| crystal | symmetry | functional | result |
|---|---|---|---|
| SrNiCuGe2 | I-4m2 | DFT-r2SCAN | Ni 3d PDOS per atom integrated over occupied states 8.9; mean energy of the filled nickel 3d states measured from the Fermi level -1.78 eV; Cu 3d PDOS per atom integrated over occupied states 9.7; mean energy of the filled copper 3d states measured from the Fermi level -3.48 eV; Ge 4s PDOS per atom integrated over occupied states 1.6; mean energy of the filled germanium 4s states measured from the Fermi level -8.76 eV |
| ZnPtPuO6 | P-31c | DFT-r2SCAN | separation of the two highest valence bands in the VBM spin channel 0.23 eV |
| C8H6O4 | P21/c | r²SCAN+SOC | hole-band spin splitting 0.00 meV; valence-band spin-splitting strength αv 0.00 eV Å; SOC-induced conduction-band spin splitting 0.00 meV; conduction-band spin-splitting coefficient α 0.00 eV Å |
| CoLaN3 | P-1, No. 2 | DFT-r2SCAN | elastic tensor component C45 12.4 GPa; elastic tensor component C46 18.5 GPa; elastic tensor component C56 4.5 GPa |
| ThCr2Si2-type Co2SmSi2 | - | DFT-r2SCAN | ε1 at 633 nm -1.3; dielectric loss factor ε″ at 633 nm wavelength 13 |
| Ba2NpSbS6 | P4/mmm | r²SCAN+rVV10 | shortest Sb–S distance 2.54 angstrom; shortest Np–S distance 2.57 angstrom; shortest Ba–S distance 3.53 angstrom |
| RhNb5Ta4 | P4/mmm, No. 123 | DFT-r2SCAN | hyperbolic bandwidth 0.00 eV; absorptive part ε2 of the interband dielectric function averaged from 800 to 2500 nm 51 |
| Au3AgBa | Cmcm, No. 63 | DFT-r2SCAN | plasma frequency 3.26 eV; root-mean-square Fermi velocity 8.06 ×10⁵ m/s; bulk resistivity × electron mean free path 39.2 ×10⁻¹⁶ Ω m²; minimum plasma frequency 1.88 eV; highest plasma frequency ωp in any direction 3.82 eV; electrical resistivity times electron mean free path (ρ·λ) for transport along the best axis 29.2 ×10⁻¹⁶ Ω m² |
| Rb3CuTe2 | R-3c | r²SCAN+rVV10 | ΔEf -0.9 eV/atom |
| FeY5 | C2/m, No. 12 | DFT-r2SCAN | elastic tensor component C11 80.5 GPa; elastic tensor component C12 23.8 GPa; elastic tensor component C13 22.4 GPa; elastic tensor component C22 89.8 GPa; elastic tensor component C23 26.5 GPa; elastic tensor component C33 75.4 GPa |
| Ga5AuSr2 | Cmcm, No. 63 | DFT-r2SCAN | imaginary dielectric function ε2 (interband only) at 3 eV 15; imaginary dielectric function ε2 (interband only) at 5 eV 4.7 |
| BiTlGeS3 | P21/m, No. 11 | r²SCAN+rVV10 shifted to the HSE06 gap | RI (long-wavelength limit) 3.39; optical dielectric constant 11.5; refractive index at a wavelength of 589 nm 4.20; long-wavelength refractive-index anisotropy 0.382; Δn(589 nm) 0.742; direct absorption edge (α = 1 μm⁻¹) 1.53 eV |
| Sr3USc2As6 | C2/m | r²SCAN+rVV10 | ΔEf -1.4 eV/atom |
| Sn2YNaBr8 | P2/m, No. 10 | r²SCAN+rVV10 | ΔEf -1.4 eV/atom |
| Zn4MgSc | F-43m, No. 216 | DFT-r2SCAN | CIELAB lightness 86; a* -1; b* 8; CIELAB chroma C* 8 |
| TiAsSe4 | C2/m, No. 12 | r²SCAN+rVV10 | shortest Ti–Se distance 2.55 angstrom; shortest As–Se distance 2.60 angstrom |